compound, system, functional, remark, result
polar orthorhombic (Pca21) ZrO2 with Lu on 6.25% of the cation sites and compensating vacancies on 1.56% of the O sites, "coherently strained (001) film, +2% biaxial, disorder represented by one Zr30Lu2O63 quasirandom cell, single ferroelectric domain, 1-axis long, 3-axis parallel to the fluorite-referenced polarization", DFT-PBEsol, not checked against measurements, "piezoelectric modulus d33,f of a laterally clamped film along the surface normal -5.88 pm/V"
polar orthorhombic (Pca21) ZrO2 with Ga on 12.5% of the cation sites and compensating vacancies on 3.12% of the O sites, "coherently strained (001) film, 0% biaxial, disorder represented by one Zr28Ga4O62 quasirandom cell, single ferroelectric domain, 1-axis long, 3-axis parallel to the fluorite-referenced polarization", r2SCAN+rVV10, not checked against measurements; the polar phase is strongly distorted, "piezoelectric modulus d33,f of a laterally clamped film along the surface normal -3.22 pm/V"
wurtzite-structure GaN, "film orientation (0001), biaxial strain 0%, domain state: single", DFT-PBEsol, not checked against measurements, "piezoelectric modulus d33,f of a laterally clamped film along the surface normal 1.96 pm/V"
polar orthorhombic (Pca21) ZrO2 with Ga on 6.25% of the cation sites and compensating vacancies on 1.56% of the O sites, "coherently strained (001) film, -2% biaxial, disorder represented by one Zr30Ga2O63 quasirandom cell, single ferroelectric domain, 1-axis long, 3-axis parallel to the fluorite-referenced polarization", DFT-PBEsol, not checked against measurements; functionals disagree widely, "piezoelectric modulus d33,f of a laterally clamped film along the surface normal -0.90 pm/V"
w-Al0.67Sc0.33N:La with La at 8.33% of cation sites, "(0001) film, εxx = εyy = +1%, single SQS cell (Al28Sc16La4N48), single ferroelectric domain", DFT (LDA), the same calculation in r2SCAN+rVV10 missed its lab check, "piezoelectric modulus d33,f of a laterally clamped film along the surface normal 15.75 pm/V"
w-GaN:La with La at 41.7% of cation sites, "zero stress, single Ga28La20N48 SQS, monodomain state", hybrid DFT (HSE06), the same calculation in r2SCAN+rVV10 missed its lab check, "effective piezoelectric coefficient d33,f of a clamped film along c 7.85 pm/V"
wurtzite GaN with Y on 33.3% of the cation sites, "(0001) film at +2% biaxial strain, one quasi-random Ga32Y16N48 cell, single domain", DFT (LDA), the same calculation in r2SCAN+rVV10 missed its lab check, "piezoelectric modulus d33,f of a laterally clamped film along the surface normal 11.37 pm/V"
w-GaN:B with B at 8.33% of cation sites, "(0001) film, εxx = εyy = +2%, single SQS cell (Ga44B4N48), single ferroelectric domain", DFT-PBEsol, the same calculation in r2SCAN+rVV10 missed its lab check, "piezoelectric modulus d33,f of a laterally clamped film along the surface normal 2.53 pm/V"
polar orthorhombic (Pca21) ZrO2 with Ti on 6.25% of the cation sites, "(111) film at 0% biaxial strain, one quasi-random Zr30Ti2O64 cell, single domain, axis 1 the long one and 3 along the polarization as counted from fluorite", DFT-PBEsol, not checked against measurements, "piezoelectric modulus d33,f of a laterally clamped film along the surface normal -1.85 pm/V"
w-GaN:Sc with Sc at 50% of cation sites, "(0001) film, εxx = εyy = +3%, single SQS cell (Ga24Sc24N48), single ferroelectric domain", DFT (LDA), the same calculation in r2SCAN+rVV10 missed its lab check, "piezoelectric modulus d33,f of a laterally clamped film along the surface normal 36.82 pm/V"
wurtzite AlN with Zn on 8.33% of the cation sites and Zr on 8.33% of the cation sites, "(0001) film at +1% biaxial strain, one quasi-random Al40Zn4Zr4N48 cell, single domain", DFT-PBEsol, the same calculation in r2SCAN+rVV10 missed its lab check, "piezoelectric modulus d33,f of a laterally clamped film along the surface normal 7.80 pm/V"
polar orthorhombic HfO2 (space group Pca2_1) with 6.25% of the cations replaced by Al and 6.25% by Ta, "coherently strained (001) film, -2% biaxial, disorder represented by one Hf28Al2Ta2O64 quasirandom cell, single ferroelectric domain, 1-axis long, 3-axis parallel to the fluorite-referenced polarization", r2SCAN+rVV10, not checked against measurements, "piezoelectric modulus d33,f of a laterally clamped film along the surface normal -1.98 pm/V"
wurtzite GaN with Gd on 33.3% of the cation sites, "(0001) film at +2% biaxial strain, one quasi-random Ga32Gd16N48 cell, single domain", DFT-PBEsol, the same calculation in r2SCAN+rVV10 missed its lab check, "piezoelectric modulus d33,f of a laterally clamped film along the surface normal 10.19 pm/V"
polar orthorhombic HfO2 (space group Pca2_1) with 6.25% of the cations replaced by Y and 6.25% by Ta, "coherently strained (001) film, -2% biaxial, disorder represented by one Hf28Y2Ta2O64 quasirandom cell, single ferroelectric domain, 1-axis long, 3-axis parallel to the fluorite-referenced polarization", DFT (r2SCAN), not checked against measurements, "piezoelectric modulus d33,f of a laterally clamped film along the surface normal -1.57 pm/V"
wurtzite AlN with 8.33% Mg and 8.33% Ti on the cation sublattice, "(0001) film, εxx = εyy = 0%, single SQS cell (Al40Mg4Ti4N48), single ferroelectric domain", DFT (LDA), the same calculation in r2SCAN+rVV10 missed its lab check, "piezoelectric modulus d33,f of a laterally clamped film along the surface normal 6.83 pm/V"
wurtzite AlN with 16.7% Mg and 16.7% Si on the cation sublattice, "(0001) film, εxx = εyy = -3%, single SQS cell (Al32Mg8Si8N48), single ferroelectric domain", DFT-PBEsol, the same calculation in r2SCAN+rVV10 missed its lab check, "piezoelectric modulus d33,f of a laterally clamped film along the surface normal 2.46 pm/V"
"polar orthorhombic (Pca21) ZrO2 with Al on 6.25% of the cation sites, compensating vacancies on 1.56% of the O sites and uncompensated vacancies on 1.56% of the O sites", "stress-free, one quasi-random Zr30Al2O62 cell, single domain, axis 1 the long one and 3 along the polarization as counted from fluorite", DFT (LDA), not checked against measurements, "effective piezoelectric coefficient d33,f of a clamped film along c -3.65 pm/V"
polar orthorhombic (Pca21) ZrO2 with Ge on 9.38% of the cation sites, "stress-free, one quasi-random Zr29Ge3O64 cell, single domain, axis 1 the long one and 3 along the polarization as counted from fluorite", hybrid DFT (HSE06), not checked against measurements; the polar phase is strongly distorted, "effective piezoelectric coefficient d33,f of a clamped film along c -8.21 pm/V"
orthorhombic Pca2₁ Hf0.5Zr0.5O2, "coherently strained (011) film, +2% biaxial, disorder represented by one Hf16Zr16O64 quasirandom cell, single ferroelectric domain, 1-axis long, 3-axis parallel to the fluorite-referenced polarization", r2SCAN+rVV10, not checked against measurements, "piezoelectric modulus d33,f of a laterally clamped film along the surface normal -3.13 pm/V"
polar orthorhombic (Pca21) ZrO2 with Sb on 12.5% of the cation sites and compensating vacancies on 3.12% of the O sites, "fully relaxed, one Zr28Sb4O62 special quasirandom structure (SQS), single-domain, x_1 along the long axis and x_3 along P, with P referenced to fluorite", DFT (r2SCAN), not checked against measurements; functionals disagree widely, "effective piezoelectric coefficient d33,f of a clamped film along c -55.04 pm/V"
w-ZnO:Mg with Mg at 33.3% of cation sites, "(0001) film, εxx = εyy = 0%, single SQS cell (Zn32Mg16O48), single ferroelectric domain", DFT (r2SCAN), the same calculation in r2SCAN+rVV10 missed its lab check, "piezoelectric modulus d33,f of a laterally clamped film along the surface normal 7.05 pm/V"
Ge-doped polar orthorhombic Hf0.5Zr0.5O2 (Pca2₁) with Ge on 6.25% of cation sites, "coherently strained (001) film, -1% biaxial, disorder represented by one Hf15Zr15Ge2O64 quasirandom cell, single ferroelectric domain, 1-axis long, 3-axis parallel to the fluorite-referenced polarization", DFT (r2SCAN), not checked against measurements, "piezoelectric modulus d33,f of a laterally clamped film along the surface normal -3.47 pm/V"
polar orthorhombic (Pca21) HfO2 with Sr on 3.12% of the cation sites and compensating vacancies on 1.56% of the O sites, "coherently strained (111) film, -3% biaxial, disorder represented by one Hf31SrO63 quasirandom cell, single ferroelectric domain, 1-axis long, 3-axis parallel to the fluorite-referenced polarization", DFT (LDA), not checked against measurements, "piezoelectric modulus d33,f of a laterally clamped film along the surface normal -3.97 pm/V"
wurtzite AlN with 8.33% Ca and 8.33% Si on the cation sublattice, "(0001) film, εxx = εyy = 0%, single SQS cell (Al40Ca4Si4N48), single ferroelectric domain", DFT-PBEsol, the same calculation in r2SCAN+rVV10 missed its lab check, "piezoelectric modulus d33,f of a laterally clamped film along the surface normal 5.18 pm/V"